{"formula": "BaLaAgS₂Se", "sg": "Cmcm", "xc": "DFT-PBEsol", "volume [Å³ per atom]": 26.5}
{"formula": "AgGaCl₃Br", "sg": "P1", "case": "+1% [100] uniaxial strain", "xc": "DFT-PBEsol", "lowest optical phonon at the zone centre (negative if imaginary) [cm⁻¹]": 25.93}
{"formula": "Cs₂SeI₄", "sg": "I4/mmm", "case": "(001) biaxial strain, ε = +1.5%", "xc": "PET-OMAD-S+D3(BJ) (machine-learned potential)", "energy relative to the unstrained cell [meV/atom]": 1.171, "mean in-plane stress, positive in tension [GPa]": 0.260}
{"formula": "BaSrNb₂O₆", "sg": "Fm-3m", "case": "pressure: 7.5 GPa", "xc": "DFT-r2SCAN", "lattice constant a [Å]": 8.039, "density [g/cm³]": 6.479, "mean distance to the nearest neighbour [Å]": 2.176}
{"formula": "RbBiCl₃F", "sg": "Cm", "xc": "DFT-r2SCAN", "elastic Debye temperature [K]": 169.4}
{"formula": "Ca₃AsF₃", "sg": "P2₁/m", "xc": "DFT-r2SCAN", "mean electron effective mass [electron masses]": 0.51}
{"formula": "Ti₂GaN", "sg": "R-3m", "case": "pressure: 10 GPa", "xc": "DFT-r2SCAN", "lowest optical phonon at the zone centre (negative if imaginary) [cm⁻¹]": 148.4}
{"formula": "CdHg₂ZnTe₄", "sg": "P3m1", "xc": "PET-OMat-S+D3(BJ) (machine-learned potential)", "volume [Å³ per atom]": 33.3}